Task: estimate the r2SCAN ΔSCF on HSE06 geometries result for a Zn atom (bonded to 4 O at 1.95 to 2.19 Å and 1 Cl at 2.38 Å; bonded to the added Cl; 2.2 Å into the amorphous InGaZnO4 from the interface) at an O vacancy with added Cl (charge +1; 3.3 Å into the amorphous InGaZnO4 from the interface) in a stack of a-SiO₂/a-InGaZnO₄ stack (remark: atoms' shifts narrowly missed their lab check; one small model of the interface; includes a wider rearrangement of the stack).
Answer: ΔBE(Zn 2p) vs. the interior mean of defect-free amorphous InGaZnO₄ 0.67 eV

Task: estimate the LAK ΔSCF on r2SCAN geometries result for a Zn atom (with a share of the trapped electrons; neighbours O at 1.93, 1.95 and 2.47 Å; nearest metal Zn at 2.51 Å; 1.41 Å from the defect) at an O vacancy (charge 0; the missing O was bonded to 1 Ga and 3 Zn; nearest metals Zn at 1.4 Å, Zn at 1.8 Å, Zn at 1.8 Å, Ga at 3.2 Å and Zn at 3.2 Å) in amorphous Ga-Zn oxide (Ga:Zn = 1:2) (remark: not checked against measurements; a learned potential made the glass; includes a lasting rearrangement of the glass).
Answer: Zn 2p core-level shift (CLS) from the mean Zn binding energy in the pristine film -0.11 eV

Q: What does HSE06 ΔSCF on r2SCAN geometries give for a Zn atom (neighbours O at 1.89, 1.95, 1.99 and 2.06 Å; nearest metal Ga at 2.82 Å) in amorphous oxide of Ga and Zn in the atomic ratio 1:1 (defect-free, quenched sample 8) (remark: not checked against measurements; a learned potential made the glass)?
A: The Zn 2p core-level shift (CLS) from the mean Zn binding energy in the pristine film is 0.05 eV.

Q: What does LAK ΔSCF on r2SCAN geometries give for a Zn atom (neighbours O at 1.95, 1.95 and 2.02 Å; H at 1.68 Å; nearest metal Zn at 3.02 Å; 1.68 Å from the defect) at an O vacancy holding two H (charge 0; as two H on metals; the missing O was bonded to 2 In and 2 Zn; nearest metals Zn at 1.9 Å, In at 2.2 Å, In at 2.5 Å, Zn at 2.7 Å and Zn at 3.6 Å) in amorphous oxide of In and Zn in the atomic ratio 1:5 (remark: not checked against measurements; a learned potential made the glass)?
A: The Zn 2p core-level shift (CLS) from the mean Zn binding energy in the pristine film is 0.08 eV.